Calculated properties

We ran DFT-HSE06 on the (100) surface of Th2NSbO (I-4m2) (10.0 Å film) and found that its vacuum work function is 2.90 eV.
When a Zr substitutional on Sc in Sc<sub>2</sub>Si<sub>3</sub> (Fdd2) (substituted fraction x = 1/12) is calculated with DFT-HSE06, the average DOS within approximately ±0.4 eV of the Fermi level is 0.278 states/eV per atom.
When LaY<sub>2</sub>ScO<sub>6</sub> (010) (Cm) (slab thickness = 3.7 Å) is calculated with DFT-r2SCAN, the surface formation energy is 1.05 J m-2.
We ran DFT-HSE06 on Zr<sub>3</sub>PbO<sub>8</sub> (I-42m) and found that its calculated width of the largest electronic gap close to E<sub>F</sub> is 3.840 eV and its calculated E<sub>gap</sub> (HOMO-LUMO) is 3.840 eV.
We ran DFT-HSE06 on CsTiTe<sub>2</sub> (001) (C2/c) (slab thickness = 11.8 Å) and found that its EA is 3.91 eV.
We ran DFT (LDA) on LiTl<sub>2</sub>GaF<sub>6</sub> (11-20) (P-3m1) (slab thickness = 5.9 Å) (remark: doubtful: it includes the strain energy of another functional's geometry) and found that its surface formation energy is 0.19 J m-2.
We ran MACE-MPA-0 (machine-learned potential) on CaLa<sub>5</sub> (110) (P4/mmm) (slab thickness = 5.1 Å) and found that its surface formation energy is 0.58 J m-2.
We ran r²SCAN+rVV10 on a neutral Sn-on-S antisite (next to 3 Sn) in a sheet of Sn<sub>2</sub>PtS<sub>6</sub> (27 atoms per supercell, pure elements as reference) (remark: doubtful: it includes the strain energy of another functional's geometry) and found that its formation energy E<sub>f</sub> is 3.10 eV.
When LaY<sub>2</sub>Cu (110) (P4/mmm) (slab thickness = 9.9 Å) is calculated with DFT-PBEsol, the surface formation energy is 0.96 J m-2.
We ran MS1 on a neutral vacancy on the Sr sublattice (site 1 of 2) in Sr<sub>8</sub>AuP<sub>5</sub> (I-4) (28 atoms per supercell) and found that its net magnetic moment of the simulation cell (spin only) is 2 μB and its maximum site-projected spin moment is 0.244 μB.
We ran HSE12s on a Rb substitutional on Cs in CsCeCdSe<sub>3</sub> (Cmcm) (substituted fraction x = 1/6) and found that its net magnetic moment of the simulation cell (spin only) is 6 μB and its maximum site-projected spin moment is 0.994 μB.
We ran HSE06+D3(BJ) on a vanadium substitutional on Ti in HfZr<sub>2</sub>TiS<sub>8</sub> (P3m1) (substituted fraction x = 1/4) and found that its calculated width of the largest electronic gap close to E<sub>F</sub> is 0.841 eV, its calculated E<sub>gap</sub> (HOMO-LUMO) is 0.841 eV, its net magnetic moment of the simulation cell (spin only) is 1 μB and its maximum site-projected spin moment is 1.213 μB.